Calculated properties

Crystal	Symmetry	Case	Method	Remark	Result
LaCoIrGe2	I-4m2	(100) surface, 4.1 Å film	GAM	-	density of states within about 0.2 eV of the Fermi level 0.758 states/eV per atom
NiGaF6	R-3	(10-10) surface, 5.6 Å film	r2SCAN	-	magnetic moment 0.25 μB per atom
Ti2Co6B	Fm-3m	-	PET-OMat-S (machine-learned potential)	-	longitudinal speed of sound in a polycrystal 6.585 km/s; transverse speed of sound in a polycrystal 3.580 km/s; elastic Debye temperature 535.6 K
Ba2UMnO6	Fm-3m	-	PBEsol	-	largest spin moment on one atom 3.724 μB
Ge3Si	P21/m	-	r2SCAN	-	volume 22.0 Å³ per atom
Hf3Zr3GaBi2	P-62m	-	HSEsol	-	density of states within about 0.4 eV of the Fermi level 0.302 states/eV per atom
SrCu2Al3	Cmcm	neutral native copper interstitial (Cu_i), 24-atom cell	PBEsol	-	density of states within about 0.4 eV of the Fermi level 0.237 states/eV per atom
LaCo2Zn5	-	(010)-oriented film, about 7 Å thick (on the ordered crystal's own axes), with Ga for the outermost Zn	PBEsol	doubtful	density of states within about 0.2 eV of the Fermi level 0.642 states/eV per atom